Simulation summary

r²SCAN+SOC run on MAX-phase Mo2GaC, substitutional antimony impurity at the molybdenum site (Sb_{Mo}), 1 of 16 replaced finished: density of electronic states g(E) within roughly 0.4 eV on either side of the Fermi level = 0.573 states/eV per atom
r2SCAN run on Te4 Ti1 Zr1 in P2/m, substitutional tin impurity at the tellurium site (Sn_{Te}) (next to 1 Ti and 2 Zr), 1 of 16 replaced finished: density of electronic states g(E) within roughly 0.4 eV on either side of the Fermi level = 0.507 states/eV per atom
HSE06 run on As1 Pd2 Sn1 Sr1 in P4/nmm, neutral arsenic vacancy (V_{As}), simulation box of 30 atoms finished: density of electronic states g(E) within roughly 0.4 eV on either side of the Fermi level = 0.383 states/eV per atom
HSE06 run on Cu2 Ir7 La3 in C2/m finished: density of electronic states g(E) within roughly 0.4 eV on either side of the Fermi level = 0.502 states/eV per atom
PBEsol run on Au2 Ba1 Ge1 Sn1 in P4/nmm finished: density of electronic states g(E) within roughly 0.4 eV on either side of the Fermi level = 0.426 states/eV per atom
LDA run on Mg3IrZn8 in Cm finished: density of electronic states g(E) within roughly 0.4 eV on either side of the Fermi level = 0.217 states/eV per atom
HISS run on Pt1 Rh3 in Pm-3m finished: density of electronic states g(E) within roughly 0.4 eV on either side of the Fermi level = 0.945 states/eV per atom
r²SCAN+SOC run on Mo1 Nb1 W6 in Cmmm, substitutional tantalum impurity at the niobium site (Ta_{Nb}), 1 of 4 replaced finished: density of electronic states g(E) within roughly 0.4 eV on either side of the Fermi level = 0.372 states/eV per atom
PBEsol run on As1 Pd2 Te1 in P21/c finished: density of electronic states g(E) within roughly 0.4 eV on either side of the Fermi level = 0.474 states/eV per atom
PBEsol run on Ag12 Au1 Sn3 in Amm2 finished: density of electronic states g(E) within roughly 0.4 eV on either side of the Fermi level = 0.285 states/eV per atom
r2SCAN run on C1 La1 Sc1 in Pmmn, neutral carbon vacancy (V_{C}), simulation box of 36 atoms (remark: doubtful: the average over energy may be far from the value at the Fermi level itself, and can even change the other way) finished: density of electronic states g(E) within roughly 0.4 eV on either side of the Fermi level = 0.856 states/eV per atom
r2SCAN run on Mn1 Pd2 Te4 in I41/amd, substitutional arsenic impurity at the tellurium site (As_{Te}), 1 of 16 replaced finished: density of electronic states g(E) within roughly 0.4 eV on either side of the Fermi level = 0.614 states/eV per atom, DOS spin polarization near EF = -15.86 %, total spin magnetic moment of the cell = 14.82 Bohr magnetons, maximum local spin moment = 4.181 Bohr magnetons
PBEsol run on Ge4 Mo1 Ti1 in C2/m, substitutional vanadium impurity at the titanium site, 1 of 6 replaced finished: density of electronic states g(E) within roughly 0.4 eV on either side of the Fermi level = 0.371 states/eV per atom
PBEsol run on Au1 C2 In1 Ti4 in P-6m2 finished: density of electronic states g(E) within roughly 0.4 eV on either side of the Fermi level = 0.591 states/eV per atom
LDA run on O1 Sc3 Zn1 in P63/m, substitutional carbon impurity at the oxygen site (C_{O}), 1 of 6 replaced finished: density of electronic states g(E) within roughly 0.4 eV on either side of the Fermi level = 0.847 states/eV per atom
HSE06 run on P1 Rh3 Y1 in I4mm finished: density of electronic states g(E) within roughly 0.4 eV on either side of the Fermi level = 0.406 states/eV per atom
r²SCAN+SOC run on TiRh4Zn2Ga in P4/mmm finished: density of electronic states g(E) within roughly 0.4 eV on either side of the Fermi level = 0.240 states/eV per atom
PBEsol run on Hg1 Pb3 Se6 Sn2 in C2/m finished: density of electronic states g(E) within roughly 0.4 eV on either side of the Fermi level = 0.210 states/eV per atom
PBEsol run on C1 Ir1 V2 in P63/mmc, neutral iridium vacancy (Vac_{Ir}), simulation box of 32 atoms finished: density of electronic states g(E) within roughly 0.4 eV on either side of the Fermi level = 0.676 states/eV per atom
PBEsol run on gamma′-Cu3Al finished: density of electronic states g(E) within roughly 0.4 eV on either side of the Fermi level = 0.312 states/eV per atom
HSE06 run on Ag1 Cu2 Ni3 Sn2 in P-4m2, neutral silver-on-copper antisite defect (Ag_{Cu}), simulation box of 32 atoms finished: density of electronic states g(E) within roughly 0.4 eV on either side of the Fermi level = 0.373 states/eV per atom
HSEsol run on Hf4TiCN4 in I4/m, neutral C-on-N antisite, 30-atom cell finished: density of electronic states g(E) within roughly 0.4 eV on either side of the Fermi level = 0.238 states/eV per atom
optPBE-vdW run on Ag1 Au3 Sr2 in Cm finished: density of electronic states g(E) within roughly 0.4 eV on either side of the Fermi level = 0.323 states/eV per atom
PBEsol run on Mg1 Pd1 Pt6 in Fm-3m, substitutional aluminum impurity at the magnesium site (Al_{Mg}), 1 of 4 replaced finished: density of electronic states g(E) within roughly 0.4 eV on either side of the Fermi level = 0.973 states/eV per atom
PBEsol run on Al2 Cu3 Ni1 in P3m1, substitutional silicon impurity at the aluminum site (Si_{Al}) (site 3 of 4), doped with 6.25% silicon (remark: doubtful: the cells may be in different spin or electronic states, so their differences needn't come from the stated change) finished: density of electronic states g(E) within roughly 0.4 eV on either side of the Fermi level = 0.514 states/eV per atom, total spin magnetic moment of the cell = 1.105 Bohr magnetons
PBEsol run on B1 Ir2 Ni1 Sc1 in P4/mmm, neutral nickel-on-scandium antisite defect (Ni_{Sc}), simulation box of 30 atoms finished: density of electronic states g(E) within roughly 0.4 eV on either side of the Fermi level = 0.618 states/eV per atom, DOS spin polarization near EF = -22.92 %, total spin magnetic moment of the cell = 2.176 Bohr magnetons, maximum local spin moment = 1.115 Bohr magnetons
r²SCAN+rVV10 run on trirutile WV2O6, substitutional chlorine impurity at the oxygen site (Cl_{O}) (site 1 of 2), 1 of 24 replaced finished: density of electronic states g(E) within roughly 0.4 eV on either side of the Fermi level = 0.293 states/eV per atom, DOS spin polarization near EF = 95.41 %, total spin magnetic moment of the cell = 17 Bohr magnetons, maximum local spin moment = 1.667 Bohr magnetons
r2SCAN run on Co12 Mo1 Nb1 Ta2 in C2, neutral cobalt vacancy (V_{Co}) (site 1 of 6), simulation box of 32 atoms finished: density of electronic states g(E) within roughly 0.4 eV on either side of the Fermi level = 0.882 states/eV per atom
r2SCAN run on pyrite IrO2, substitutional bromine impurity at the oxygen site (Br_{O}), doped with 6.25% bromine finished: density of electronic states g(E) within roughly 0.4 eV on either side of the Fermi level = 0.626 states/eV per atom
PBEsol run on Ca2 Ga7 Zn1 in P-4m2, neutral calcium vacancy (V_{Ca}), simulation box of 30 atoms finished: density of electronic states g(E) within roughly 0.4 eV on either side of the Fermi level = 0.283 states/eV per atom
HSE12s run on L12 TaCo3 in Pm-3m, substitutional hafnium impurity at the cobalt site (Hf_{Co}), 1 of 24 replaced finished: density of electronic states g(E) within roughly 0.4 eV on either side of the Fermi level = 0.263 states/eV per atom
HSE06+D3(BJ) run on β-MoTe2 finished: density of electronic states g(E) within roughly 0.4 eV on either side of the Fermi level = 0.181 states/eV per atom